DFT results

Crystal & Symmetry & Functional & Remark & Formation energy [eV per atom] \\
\hline
LaYSc$_2$O$_6$ & P4/mmm & PBEsol & - & -3.28 \\
C3Si5 & Amm2 & r2SCAN & doubtful: it includes the strain energy of another functional's geometry & 0.52 \\
AgCu$_2$Sn & Pmmn & PBEsol & - & 0.01 \\
LaGe & Cmcm & MACE-MPA-0 (machine-learned potential) & - & -0.54 \\
InAl$_2$BP$_4$ & R3m & PBEsol & doubtful: it includes the strain energy of another functional's geometry & -0.19 \\
In$_2$NP & P$\bar{4}$m2 & LDA & - & -0.09 \\
Sc$_2$Ru$_3$Ni$_3$C$_2$ & P$\bar{4}$m2 & PBE & - & -0.30 \\
Mn2GaAlIn2 & P4mm & SCAN & not the ground state; doubtful: it includes the strain energy of another functional's geometry & -0.09 \\
LaLu$_2$ScO$_6$ & P3m1 & PBE & - & -3.46 \\
In$_4$Se$_3$S & P3m1 & PET-OMat-S+D3(BJ) (machine-learned potential) & - & -0.51 \\
HfTa$_3$Se$_5$O$_3$ & Pmm2 & PBE & doubtful: it includes the strain energy of another functional's geometry & -1.41 \\
TiTaC$_2$ & P4/mmm & PBEsol & - & -0.86 \\
PtNi3Ge2Si2 & Pm & PBEsol & - & -0.51 \\
In$_4$B$_2$NSb$_5$ & P3m1 & r2SCAN & doubtful: it includes the strain energy of another functional's geometry & 0.22 \\
In$_2$NSb & P3m1 & PBE & - & 0.23 \\
ZrAgZnC$_2$ & I$\bar{4}$m2 & PBE & - & 0.46 \\
Pt2Ru2GeSi3 & Pm & PBE & - & -0.59 \\
LaLuO3 & P3m1 & LDA & - & -3.89 \\
SnGe & P6$_3$mc & LDA & doubtful: it includes the strain energy of another functional's geometry & 0.05 \\
Pt$_3$NiAl$_4$ & R3 & PBEsol & - & -0.95 \\
NaAg$_4$Sb$_2$ & R$\bar{3}$m & PET-OMat-S (machine-learned potential) & - & -0.09 \\
BaHfInSi$_2$ & Cmmm & revTPSS & doubtful: it includes the strain energy of another functional's geometry & -0.30 \\
Ti$_2$PtNiSi$_4$ & Pm & PET-OMat-S (machine-learned potential) & - & -0.51 \\
HfNbCN & P4/mmm & LDA & - & -1.38 \\
Re$_2$CoSi & F$\bar{4}$3m & RPBE & - & 0.07 \\
HfZrO$_3$Se & Pmm2 & PBE & doubtful: it relaxed to a cell whose proportions differ from the given one's by over 8% & -2.74 \\
Cd$_2$InP & Cmcm & MACE-MPA-0 (machine-learned potential) & - & 0.06 \\
PtSiCSn & R3m & PBE & doubtful: it includes the strain energy of another functional's geometry & 0.07 \\
Ti2ZrTaSi4 & Pm & PET-OMat-S (machine-learned potential) & - & -0.73 \\
Ba$_2$TiSnO$_6$ & Pmm2 & PBEsol & doubtful: it includes the strain energy of another functional's geometry & -2.70 \\
Cd2STe & P3m1 & PET-OMAD-S (machine-learned potential) & - & -0.46 \\
YPt2InP & P4/nmm & PET-MAD-S 1.6 (machine-learned potential) & - & -0.86 \\